Computed values

At the mTASK level, AgCNSe in Pnnm (on the lattice of AgCNS) shows a computed band gap of 3.51 eV.

At the r²SCAN level, K2BaMo2O8 in R-3m (+2% uniaxial strain along [1-100], other dimensions held) shows a mean distance to the nearest neighbour of 1.985 Å, a shortest distance from K to its first shell of neighbours of 2.687 Å and a longest distance from K to its first shell of neighbours of 3.187 Å.

According to HSE, TiPd5 in Cmmm has a density of states within about 0.2 eV of the Fermi level of 0.271 states/eV per atom.

According to GGA-PBEsol, potassium niobate in R-3 has a lowest optical phonon at the zone centre (negative if imaginary) of 114.2 cm⁻¹, a mean electronic relative permittivity of 3.853, a long-wavelength refractive index (mean over directions) of 1.963 and a birefringence (extraordinary less ordinary index) of -0.353. Experiment gives KNbO3 (Amm2) an electronic permittivity of 4.5 (single crystal, at 1060 nm, square of refractive index at 1.06 um), a refractive index of 2.33 (at 633 nm) and a size of the birefringence of 0.1478 (single crystal).

At the GGA-PBEsol level, Zr2RhZn in Fm-3m (remark: without LO-TO splitting) shows a top optical phonon of 186 cm⁻¹.

At the GGA-PBEsol level, TiAl3-type NbGa3 (+0.8% uniaxial strain along [001]) shows an energy relative to the unstrained cell of 0.785 meV/atom and a uniaxial stress, positive in tension of 2.010 GPa.

According to optB86b-vdW, ordered LiMgAl0.5Ga0.5O3 in C2 has a mean electron mass of 0.40 electron masses.

At the HSE level, In2C in P63/mmc (remark: without LO-TO splitting) shows a top optical phonon of 481 cm⁻¹.

According to r²SCAN, Sc2CuAgSe4 in Cm (at 6 GPa) (remark: doubtful) has a static permittivity of 17.1.

At the GGA-PBEsol level, La2Ag2Al in Immm shows an energy of formation of -0.31 eV per atom.

According to MS0, KC2S2 in I4/mmm has a mean electron mass of 1.72 electron masses.

According to r²SCAN+D3(BJ)+SOC, Zr3S3Se2Te in P3m1 has an energy of formation of -1.63 eV per atom.